{"compound": "TaNbSe5", "space_group": "C2/m", "method": "MACE-MPA-0 (machine-learned potential)", "formation energy from the elements [eV atom⁻¹]": -0.43}
{"compound": "copper manganese tin sulfide", "space_group": "Aem2, no. 39", "method": "DFT (r2SCAN)", "formation energy from the elements [eV atom⁻¹]": -0.54}
{"compound": "ScGa6As7", "space_group": "R3m", "method": "hybrid DFT (HSE06)", "formation energy from the elements [eV atom⁻¹]": -0.54}
{"compound": "MnIr₂", "space_group": "Cmcm, no. 63", "method": "DFT (r2SCAN)", "remark": "not the ground state; doubtful", "formation energy from the elements [eV atom⁻¹]": 0.03}